Calculated properties

Formula & System & Theory & Remark & Energy (enthalpy) relative to AbA BcB stacking [meV per unit cell] & Interlayer spacing between the facing atomic planes [Å] \\
\hline
two MoSSe layers stacked halfway between AbA BcB and AbA CaC, the top one Se-Mo-S and the bottom one S-Mo-Se from below & under a vertical pressure of 1 GPa, sites lettered from the bottom, anions in capitals & DFT (LDA) & not checked against measurements & 24.96 & 3.121 \\
a bilayer of WSSe (Se-W-S from the bottom) on WSSe (S-W-Se from the bottom) midway between AbA BcB and AbA CaC stacking & under a vertical pressure of 1 GPa, sites lettered from the bottom, anions in capitals & DFT (LDA) & not checked against measurements & 23.28 & 3.143 \\